Computed values

At the r2SCAN+rVV10 level, a free-standing (110) film of 6 cation layers cut from rutile (P42/mnm) GeO2 (2×1 cell, bare, doped with 2 N for O and 1 O vacancy per 36 Å² cell, dopants in the second cation layer) (remark: not checked against measurements) shows an average cation coordination of N of 3, a mean N–ligand bond length of 1.870 Å, a mean N Bader charge of -1.53 e, a min. V_O–N spacing of 2.48 Å, a nearest-neighbor N–N distance of 3.62 Å and a shortest distance from O vacancy to N of 2.49 Å.